1. Li on Ru's site in amorphous Ru80P20, mean over sites: r2SCAN (remark: a learned potential made the glass) Bader charge on the Li atom 0.84 e, volume of the Bader basin of Li 2.9 Å^3, magnetic moment of Li 0 Bohr magnetons, separation of the lithium atom from its closest neighbor 2.42 Å